MnRh2Al (Fm-3m), (110) surface, 8.4 Å film | MVS | work function: 4.60 eV